| Compound | Symmetry | Case | Theory | Result |
|---|---|---|---|---|
| Ta2B (ditantalum boride) | I4/mcm, #140 | face: (0 0 1) | DFT-r2SCAN | weighted surface energy of the Wulff shape 3.28 J/m2; ECS flatness 1.09; elongation of the Wulff shape 1; Wulff crystal sphericity 0.97; E_f of a 5 nm nanoparticle -0.242 eV/atom; {001} Wulff area fraction 9 % |
| Zr3Tc2Al | P-3m1 | - | DFT-r2SCAN | weighted surface energy of the Wulff shape 2.17 J/m2; largest {hkl} Wulff area fraction 25.5 %; ECS flatness 1; elongation of the Wulff shape 1.06; Wulff crystal sphericity 0.97; E_f of a 5 nm nanoparticle -0.190 eV/atom |
| ScAl2B6 | Pbam, #55 | - | DFT-r2SCAN | weighted surface energy of the Wulff shape 1.872 J/m2; largest {hkl} Wulff area fraction 41 %; ECS flatness 1.2; elongation of the Wulff shape 1.14; Wulff crystal sphericity 0.91; E_f of a 5 nm nanoparticle -0.221 eV/atom |
| LaRuGa3 | I4mm | - | r2SCAN+rVV10 | weighted surface energy of the Wulff shape 1.306 J/m2; largest {hkl} Wulff area fraction 26 %; ECS flatness 1; elongation of the Wulff shape 1.05; Wulff crystal sphericity 0.97; E_f of a 5 nm nanoparticle -0.338 eV/atom |
| TiPd5Si | P4/mmm, #123 | - | DFT-PBEsol | weighted surface energy of the Wulff shape 1.863 J/m2; ECS flatness 1.04; elongation of the Wulff shape 1; Wulff crystal sphericity 0.94; E_f of a 5 nm nanoparticle -0.508 eV/atom |
| CaZr2Ir2 | I4/mmm, #139 | - | DFT-r2SCAN | weighted surface energy of the Wulff shape 1.255 J/m2; largest {hkl} Wulff area fraction 32 %; ECS flatness 1.06; elongation of the Wulff shape 1; Wulff crystal sphericity 0.96; E_f of a 5 nm nanoparticle -0.419 eV/atom |
| Ge3TeSe2 | P-3m1, #164 | - | r2SCAN+rVV10 | weighted surface energy of the Wulff shape 0.252 J/m2; largest {hkl} Wulff area fraction 54 %; ECS flatness 2.4; elongation of the Wulff shape 1; Wulff crystal sphericity 0.79; E_f of a 5 nm nanoparticle -0.103 eV/atom |
| Cd2TeSe | I-42d | - | r2SCAN+rVV10 | weighted surface energy of the Wulff shape 0.41 J/m2; largest {hkl} Wulff area fraction 63 %; ECS flatness 1.004; elongation of the Wulff shape 1; Wulff crystal sphericity 0.91; E_f of a 5 nm nanoparticle -0.510 eV/atom |
| CaCrF4 | I4/mcm, #140 | - | DFT-PBEsol | weighted surface energy of the Wulff shape 0.53 J/m2; largest {hkl} Wulff area fraction 49 %; ECS flatness 1; elongation of the Wulff shape 1.26; Wulff crystal sphericity 0.91; E_f of a 5 nm nanoparticle -3.000 eV/atom |
| Sc8ZrN6 | C2/m | - | DFT-r2SCAN | weighted surface energy of the Wulff shape 1.41 J/m2; largest {hkl} Wulff area fraction 65 %; ECS flatness 1.031; elongation of the Wulff shape 1.01; Wulff crystal sphericity 0.83; E_f of a 5 nm nanoparticle -1.544 eV/atom |
| BaCuSe2 | P2_1/c, #14 | - | r2SCAN+rVV10 | weighted surface energy of the Wulff shape 0.47 J/m2; largest {hkl} Wulff area fraction 37 %; ECS flatness 1.07; elongation of the Wulff shape 1.2; Wulff crystal sphericity 0.896; E_f of a 5 nm nanoparticle -1.122 eV/atom |
| TaAl2 | I4_1/amd, #141 | - | DFT-r2SCAN | weighted surface energy of the Wulff shape 1.422 J/m2; largest {hkl} Wulff area fraction 93 %; ECS flatness 1; elongation of the Wulff shape 1; Wulff crystal sphericity 0.87; E_f of a 5 nm nanoparticle -0.074 eV/atom |